ωB97X-D3(BJ) predicts that the gas-phase oxidative addition Ir(acac)(CO) + N2H4 → Ir(acac)(NH2)2(CO) (acac: acetylacetonate) has a N-N distance (broken bond, in the product) of 3.46 Å, a N-N Mayer bond order (broken bond, in the product) of 0.07, a Ir-N distance (shorter new bond in the product) of 1.91 Å, a Ir-N Mayer bond order (shorter new bond in the product) of 1.20, a Ir-N distance (longer new bond in the product) of 2.01 Å and a Ir-N Mayer bond order (longer new bond in the product) of 0.93.